Computed values

Formula & Symmetry & System & Method & Result & experiment \\
\hline
cubic BaF₆W & Fm3̄m & uniaxial strain ∥ [001]: +2% & vdW-DF3-opt1 & E(ε) − E(0) 3.038 meV per atom; uniaxial stress (tension positive) 1.977 GPa & - \\
LiF & Fm-3m & +0.8% biaxial strain in the (110) plane & DD-r2SCANH & theoretical direct band gap 15.39 eV & unstrained LiF (rock salt, Fm-3m): band gap 13.7 eV (mostly low-temperature values) \\
orthorhombic Al₂Mo₂RhRu₃ & Amm2 & - & DFT-HSE06 & volume 14.0 A^3/atom & - \\
rhombohedral CdO & R3m & uniaxial strain ∥ [0001]: -2% & B3LYP+SOC & theoretical direct band gap 1.363 eV; E(ε) − E(0) 1.651 meV per atom; uniaxial stress (tension positive) -1.529 GPa & unstrained CdO (rock salt, Fm-3m): smallest direct gap 2.3 eV \\
NaBaBi & P4/nmm & - & PET-OMat-S (machine-learned potential) & lowest zone-center optical phonon frequency (negative if imaginary) 42.38 1/cm; average κL at 300 K 1.782 W/(m K); phonon thermal conductivity κph in the plane normal to c at 300 K 1.977 W/(m K); c-axis κ_lat at 300 K 1.393 W/(m K); isotopically pure lattice thermal conductivity κ_pure at 300 K, averaged over x, y and z 1.785 W/(m K) & - \\
rhombohedral GaN & R3m & - & DD-PBE0 & theoretical direct band gap 3.225 eV & GaN (wurtzite, P63mc): band gap 3.39 eV (298 K) \\
Ba2H2O2ClBr & P3m1 & - & r2SCAN+SOC & volume 22.9 A^3/atom & - \\
monoclinic ordered In₀.₇₅Al₀.₂₅P & Pm & - & DFT-PBEsol & lowest zone-center optical phonon frequency (negative if imaginary) 51.19 1/cm & - \\